Calculated properties

* bare Pnma-NiSi(010) (shortest cell edge along b), surface Ni atom (bonded to 6 Si, and to Ru of the adsorbate; 1.2 Å below the adsorbate-free surface's top heavy atom) beside intact adsorbed RuO4, coverage 0.89 per nm²: PBEsol ΔSCF on r²SCAN+rVV10 geometries (remark: its lab check passed, but had no case like this; the thin slab distorts; the surface is metastable, as it has a lower form; partly dissociated, with a bond stretched by over 18%; at best metastable, as a reacted form is lower) ΔE_B(Ni 2p3/2) relative to the substrate line -0.50 eV